Task: estimate the r2SCAN+U, with Eu³⁺ and U = 5 eV result for double perovskite Cs<sub>2</sub>EuF<sub>6</sub>Na (U: 5, valence: 3).
Answer: r2SCAN+U band gap including 4f electrons 4.09 eV